First-principles data

formula, system, method, remark, result
"Hf0.5Zr0.5O2, tetragonal, S.G. P42/nmc, cation sites 3.12% Al and 3.12% P", "zero external stress, random alloy modelled by one Hf15Zr15AlPO64 SQS", HSE06 hybrid DFT, "the same calculation in r2SCAN+rVV10 missed its lab check; the tetragonal cell is distorted, and is tetragonal only on average; the cell is held, and may deform if free", "average low-frequency dielectric constant at constant strain 39.4; smallest principal component of the clamped static dielectric tensor 21.6; ε2^S (static, ε1^S ≤ ε2^S ≤ ε3^S, principal values) 46.2; largest principal static relative permittivity ε^S 50.4"
rearranged form of amorphous Al2O3 with F, "one impact of a neutral 25 eV Ar atom, incident along the normal, aimed at a point 0.1 Å from the highest atom, which is F, on a line that passes 0.07 Å from F 1.3 Å above the top and 0.98 Å from Al at the top, slab at 0 K, depths below the host's highest atom, negative above it", r2SCAN molecular dynamics, "one trajectory, not a mean; a learned potential made the glass", distance between the projectile and the closest atom at time 100.9 fs 2.81 Å; distance between the projectile and the closest atom at time 142.9 fs 2.62 Å; distance between the projectile and the closest atom at time 181.9 fs 2.57 Å; distance between the projectile and the closest atom at time 237.7 fs 3.03 Å; distance between the projectile and the closest atom at time 264.7 fs 3.66 Å